With ωB97X-D3(BJ), we obtain for gaseous Pd(CO)⁻ (doublet, anion of: carbonylpalladium) a Pd-C distance of 1.834 Å.

With ωB97X-D3(BJ), we obtain for gaseous Pd(CO)2⁺ (doublet, cation of: dicarbonylpalladium) a Pd-C distance (center to ligand) of 2.047 Å and a C-Pd-C angle of 180 degrees.

With ωB97X-D3(BJ), we obtain for gaseous Pd(CO)⁺ (doublet, cation of: carbonylpalladium) a Pd-C distance of 1.999 Å.